First-principles data

Within DFT (LDA), ZnO with the flat-layer hexagonal structure, held unbuckled (stress-free) (remark: not checked against measurements) is found to have an energy relative to the wurtzite phase of 124.4 meV per formula unit.